Calculated properties

PBEsol run on In₂GeTe₆ in C2/c, no. 15, (010) slab, 13.4 Å slab finished: mean nearest-neighbor separation = 2.678 angstrom, geometric slab thickness excluding atomic radii = 13.23 angstrom, shortest interatomic distance = 2.572 angstrom
r2SCAN run on Sc4PtNi3 in R-3m, (11-20) surface, 11.2 Å film finished: mean nearest-neighbor separation = 2.642 angstrom, geometric slab thickness excluding atomic radii = 9.084 angstrom, shortest interatomic distance = 2.523 angstrom
HSE06 run on CaBiO₂Cl in P2₁/m, no. 11, (010) slab, 8.2 Å slab finished: mean nearest-neighbor separation = 2.255 angstrom, geometric slab thickness excluding atomic radii = 6.215 angstrom, shortest interatomic distance = 2.035 angstrom
HSE06 run on Be₂SeTe in I-42d, no. 122, (110) slab, 9.5 Å slab finished: mean nearest-neighbor separation = 2.241 angstrom, geometric slab thickness excluding atomic radii = 8.024 angstrom, shortest interatomic distance = 2.134 angstrom
PBEsol run on intermetallic FePd₂Au in P4/mmm, no. 123, (110) slab, 3.9 Å slab finished: mean nearest-neighbor separation = 2.568 angstrom, geometric slab thickness excluding atomic radii = 2.029 angstrom, shortest interatomic distance = 2.484 angstrom
r2SCAN run on intermetallic Ta₄NbMo₅ in P4/mmm, no. 123, (101) slab, 9.4 Å slab finished: mean nearest-neighbor separation = 2.666 angstrom, geometric slab thickness excluding atomic radii = 8.463 angstrom, shortest interatomic distance = 2.496 angstrom
PBEsol run on magnesium scandium tin oxide MgSc₂SnO₆, thin film exposing the (10-10) face, thickness t ≈ 9 Å (ordered-cell indices), Al substitution at the outermost Sc sites finished: mean nearest-neighbor separation = 1.970 angstrom, vertical distance between the top and bottom atoms = 7.291 angstrom, minimum distance d_min from a substitution site to any atom in the rest of the slab = 1.727 angstrom
r2SCAN run on intermetallic Zr₂RuPd in P4/mmm, no. 123, (110) slab, 6.8 Å slab finished: mean nearest-neighbor separation = 2.747 angstrom, geometric slab thickness excluding atomic radii = 4.711 angstrom, shortest interatomic distance = 2.651 angstrom
r2SCAN run on calcium lanthanum nitride CaLa₄N₄ in I4/m, no. 87, (001) slab, 10.5 Å slab finished: mean nearest-neighbor separation = 2.385 angstrom, geometric slab thickness excluding atomic radii = 8.105 angstrom, shortest interatomic distance = 2.356 angstrom
r2SCAN run on lanthanum palladium phosphide LaPdP in P6₃/mmc, no. 194, (11-20) slab, 6.3 Å slab finished: mean nearest-neighbor separation = 2.607 angstrom, geometric slab thickness excluding atomic radii = 4.410 angstrom, shortest interatomic distance = 2.392 angstrom
PBEsol run on intermetallic ScTiCo₂, thin film exposing the (110) face, t ≈ 8 Å, outermost Sc atoms replaced with Mg finished: mean nearest-neighbor separation = 2.450 angstrom, vertical distance between the top and bottom atoms = 6.798 angstrom, minimum distance d_min from a substitution site to any atom in the rest of the slab = 2.786 angstrom
r2SCAN run on Ti₂CO in I4₁/amd, no. 141, (110) slab, 4.5 Å slab finished: mean nearest-neighbor separation = 2.054 angstrom, geometric slab thickness excluding atomic radii = 3.086 angstrom, shortest interatomic distance = 2.022 angstrom
r2SCAN run on CaIrGa3 in I4mm, (100) surface, 4.2 Å film finished: mean nearest-neighbor separation = 2.519 angstrom, geometric slab thickness excluding atomic radii = 2.970 angstrom, shortest interatomic distance = 2.387 angstrom
r2SCAN run on SrMg2Ag in Cmcm, (001) surface, 8.4 Å film finished: mean nearest-neighbor separation = 2.907 angstrom, geometric slab thickness excluding atomic radii = 7.195 angstrom, shortest interatomic distance = 2.770 angstrom
HSE06 run on MgMnBi2S4Cl2 in C2/m, (010) surface, 3.8 Å film (remark: not the ground state) finished: mean nearest-neighbor separation = 2.447 angstrom, geometric slab thickness excluding atomic radii = 2.935 angstrom, shortest interatomic distance = 2.315 angstrom
r2SCAN run on Ti3MoC4 in I4/mmm, (100) surface, 6.4 Å film finished: mean nearest-neighbor separation = 2.102 angstrom, geometric slab thickness excluding atomic radii = 4.431 angstrom, shortest interatomic distance = 1.976 angstrom